DFT results

BLYP+D3 run on CaH2 in Fm-3m, -1% biaxial strain in the (001) plane finished: calculated smallest valence-to-conduction band gap at the same k-point = 2.887 eV
HSE06 run on Cs2AgAuS2 in P-6m2, P-6m2 configuration, 50% heteroatomic pairs (remark: doubtful: it includes the strain energy of another functional's geometry) finished: energy difference ΔE with respect to the P-6m2 arrangement having 0% dissimilar-atom pairs = -0.885 meV per atom
r2SCAN run on Ba2IrZnO6 in Fm-3m finished: net magnetic moment μ = 0.30 μB per atom
PET-OMat-S (machine-learned potential) run on Zn3SbI3 in Pm finished: lowest zone-center optical phonon frequency (negative if imaginary) = 30.96 1/cm